formula; system; functional; remark; single-point removal energy of neutral HfCl with no geometry optimization [eV]
rearranged form of bare monoclinic HfO2(001), then modified (O replaced by 2 Cl: 2.8 per nm²); recoil ejection of HfCl from the surface, kick along the outward normal to the group HfCl as a whole with ligands that it shared with its neighbours, which has 5 Hf-O, 1 Hf-Cl and 1 Cl-Hf bonds to the surface and whose Hf lies 3.62 Å below the highest atom, 1.06 nm² cell at 0 K; RPBE on r2SCAN geometries; not checked against measurements; 18.45